Calculated properties

monoclinic ordered Zr<sub>0.5</sub>Ti<sub>0.5</sub>NBr [P2/c] by r2SCAN+rVV10 => formation energy per atom -1.75 eV per atom
rhombohedral ordered Hg<sub>0.4</sub>Cd<sub>0.6</sub>Cl<sub>2</sub> [R-3m] by r2SCAN+rVV10 => formation energy per atom -1.18 eV per atom
tetragonal Au<sub>2</sub>Be [I4/mmm] by PBE => formation energy per atom -0.14 eV per atom
rhombohedral MgGa<sub>2</sub>Te<sub>4</sub> [R-3m] by vdW-DF3-opt2 => formation energy per atom -0.42 eV per atom
rhombohedral tribasic barium phosphate [R-3m] by r2SCAN => formation energy per atom -3.15 eV per atom; vs expt.: formation enthalpy -3.31 eV/atom (298 K)
orthorhombic CaPtGe [Pnma] by PBE => formation energy per atom -0.91 eV per atom
Cs2Zr11NbTe8 [Cmmm] by r2SCAN => formation energy per atom -0.88 eV per atom
tetragonal Cs<sub>2</sub>HgF<sub>4</sub> [I4/mmm] by r2SCAN+rVV10 => formation energy per atom -2.46 eV per atom